DFT results

r2SCAN predicts that Al2N4SnZn in #82 has a shear modulus of 99 GPa and an elastic modulus (E) of 252 GPa.